Computed values

SnHg$_3$STe$_3$ (space group P3m1, trigonal) was studied in PBEsol, where its E$_f$ equals -0.16 eV atom⁻¹. Within HSE06, PtCoNi$_{14}$ (space group Amm2, orthorhombic) (remark: doubtful: it includes the strain energy of another functional's geometry) is found to have an E$_f$ of -0.16 eV atom⁻¹.